Calculated properties

With r²SCAN, we obtain for V_{S}[0] in Sc4S in R-3m (S-rich regime) a formation energy without structural relaxation of 4.58 eV and a total magnetic moment change ΔM of 0.0 μ_B. With r²SCAN, we obtain for V_{Tm}[0] in alpha-AlTmB4 (Tm-rich regime) a formation energy without structural relaxation of 4.27 eV.